Calculated properties

[DFT-r2SCAN] Hf5Si3 contact to SiGe(001): interface energy per unit area = 0.817 J m⁻²
[r2SCAN+rVV10 with HSE06 band edges] Fm-3m GeTe(110) on P42/nmc HfO2(100): valence-band offset (film minus the substrate) = 4.03 eV, conduction-band offset (film minus the substrate) = -1.99 eV
[r2SCAN+rVV10] ZnPdF6(0001) (R-3) grown on SnSe2(0001) (P-3m1): separation work = 0.320 J m⁻², minimum atom–atom distance between film and substrate = 2.97 angstrom, interfacial dipole = 1.94 eV
[r2SCAN+rVV10 with HSE06 band edges] PbS(100) (Fm-3m)/SiC(110) (F-43m) interface: valence-band offset (film minus the substrate) = 1.01 eV, conduction-band offset (film minus the substrate) = -0.774 eV
[r2SCAN+rVV10 with HSE06 band edges] Ge(110) (Fd-3m)/Ba2MgWO6(110) (Fm-3m) interface, coincidence cell 2: valence-band offset (film minus the substrate) = 4.13 eV, conduction-band offset (film minus the substrate) = 0.510 eV
[HSE06 with r2SCAN's spin-orbit shift] bilayer with GeS on top of MoSi2N4: computed band gap Eg of the bottom layer = 2.40 eV, computed band gap Eg of the top layer = 2.38 eV
[r2SCAN+rVV10] Hf(0001) (P6_3/mmc) grown on BaO2(001) (I4/mmm): minimum atom–atom distance between film and substrate = 1.95 angstrom, interfacial dipole = 1.83 eV
[r2SCAN+rVV10] HfSe3(001) (P2_1/m) grown on BiGaO3(001) (Pcca): separation work = 0.297 J m⁻², minimum atom–atom distance between film and substrate = 2.93 angstrom, interfacial dipole = -0.256 eV
[r2SCAN+rVV10] ZrTe2(0001) (P-3m1) grown on HfSe2(0001) (P-3m1) (remark: this method failed a lab check: work of separation): separation work = 0.265 J m⁻²
[r2SCAN+rVV10 with HSE06 band edges] CuScS2(11-20) (P3m1)/TiO2(110) (P4_2/mnm) interface: valence-band offset (film minus the substrate) = 2.59 eV, conduction-band offset (film minus the substrate) = 1.07 eV
[r2SCAN+rVV10] Ni3S2(21-31) (R32) grown on SrZrN2(10-14) (R-3m) (remark: this method failed a lab check: work of separation): separation work = 0.785 J m⁻²
[r2SCAN+rVV10] ThNi2(10-10) (P6/mmm) grown on RuB2(110) (Pmmn): minimum atom–atom distance between film and substrate = 1.93 angstrom
[HSE06 + spin-orbit coupling] interface of InAsSb (43.75% Sb) with AlAsSb (75% Sb), strained to GaSb (001) (remark: a layer has next to no gap): conduction-band offset (second layer minus the first layer) = 0.997 eV, valence-band offset (first layer minus the second layer) = 0.344 eV, computed band gap Eg of the first layer = 0.0393 eV, computed band gap Eg of the second layer = 1.38 eV
[DFT-r2SCAN] Te dissolved in Cu at 600 K: intergranular segregation free energy = -0.972 eV, E_seg at the most stable site = -1.24 eV, change in crystal volume due to one solute atom = 13.4 Å³
[HSE06 + spin-orbit coupling] GaN/In0.0625Al0.4375Ga0.5N on GaN(10−10) (remark: this method failed a lab check: barrier for holes): valence-band offset (first layer minus the second layer) = 0.239 eV
[r2SCAN+rVV10] Na2O(111) (Fm-3m) grown on CaF2(111) (Fm-3m), coincidence cell 2: separation work = 0.221 J m⁻², minimum atom–atom distance between film and substrate = 2.33 angstrom, interfacial dipole = -0.0769 eV
[DFT-r2SCAN] Sb3Ru/amorphous HfSiO4 stack (remark: a learned potential made the glass): vacuum work function of the separated metal slab = 4.47 eV, unrelaxed work of adhesion = 0.169 J m⁻²
[r2SCAN+rVV10 with HSE06 band edges] Rb2O(111) (Fm-3m)/BaNiO3(10-10) (P6_3/mmc) interface: valence-band offset (film minus the substrate) = 1.71 eV, conduction-band offset (film minus the substrate) = 1.26 eV
[r2SCAN+rVV10 with HSE06 band edges] ScAl3(110) (Pm-3m)/YScO3(001) (Pnma) (remark: this method failed a lab check: a barrier's change between two metals on one substrate): electron Schottky barrier = 3.07 eV, hole Schottky barrier = 3.23 eV
[r2SCAN+rVV10] Mo(110) bonded to litharge-structured SnO(001): interlayer distance at the interface = 2.40 angstrom
[r2SCAN+rVV10] IrO2(110)/1L-phosphorene contact (remark: the sheet didn't stay whole): rigid work of separation = 2.29 J m⁻², equilibrium interlayer distance deq = 1.37 angstrom, WF of the contact = 6.00 eV, vacuum-level shift ΔE_vac upon sheet adsorption = -1.62 eV
[r2SCAN+rVV10] ZrRu(100) (Pm-3m) grown on CaS(100) (Fm-3m): minimum atom–atom distance between film and substrate = 2.42 angstrom, interfacial dipole = 1.32 eV
[r2SCAN+rVV10 with HSE06 band edges] bilayer with AlOCl on top of WTeSe (remark: this method failed a lab check: barrier for holes): valence-band offset (bottom layer minus the top layer) = 3.51 eV
[r2SCAN+rVV10] Ni(001) bonded to TiO2(101) (anatase type) (remark: this method failed a lab check: a work of adhesion's change between two substrates): ideal work of separation (W_sep) = 1.44 J m⁻², effective work of adhesion min(W_sep, 2γ_metal) = 1.44 J m⁻², wetting angle = 120 degrees; vs experimental value: Ni on TiO2: work of adhesion 1.76 J/m² (liquid metal, sessile drop)
[r2SCAN+rVV10] CdTe(110) (F-43m) grown on La2O3(110) (Ia-3): separation work = 0.419 J m⁻², minimum atom–atom distance between film and substrate = 2.13 angstrom, interfacial dipole = 1.29 eV
[r2SCAN+rVV10] AgAlTe2(101) (I-42d) grown on Sr3GaN3(10-11) (P6_3/m): separation work = 1.20 J m⁻², minimum atom–atom distance between film and substrate = 1.76 angstrom, interfacial dipole = 2.60 eV
[r2SCAN with HSE06 band edges] Er3Si5 contact to BeTe(001) (remark: this method failed a lab check: a barrier's change between two contacts on one III–V crystal; this method failed a lab check: a barrier's change between two nitrides or other such compounds on Si or Ge; 4f levels left out): electron Schottky barrier = 2.00 eV, hole Schottky barrier = 0.409 eV
[r2SCAN+rVV10] bilayer with Mo0.5W0.5Te2 on top of ZrNCl: interface binding energy = 14.1 meV/Å², van der Waals gap = 3.59 angstrom, interfacial dipole = 0.107 eV
[r2SCAN+rVV10] P63/mmc MnSb(10-11) on P63/mmc SrIn2P2(0001), fit 2: minimum atom–atom distance between film and substrate = 2.55 angstrom, interfacial dipole = -0.799 eV
[r2SCAN+rVV10] Fm-3m Pt(111) on R-3c PrAlO3(0001) (remark: this method failed a lab check: work of separation): separation work = 1.16 J m⁻²
[r2SCAN with HSE06 band edges] NiSc/amorphous HfSiO4 stack (remark: a learned potential made the glass; doubtful): hole Schottky barrier = 5.03 eV
[r2SCAN+rVV10 with HSE06 band edges] TeO2(101) (P4_12_12)/ScVO4(110) (I4_1/amd) interface: valence-band offset (film minus the substrate) = 1.32 eV, conduction-band offset (film minus the substrate) = 1.31 eV